First-principles data

We ran DFT (r2SCAN) on K2PdCu2Cl8 in C2/m (remark: without LO-TO splitting) and found that its ω$_{max}$(Γ) is 357 cm^-1.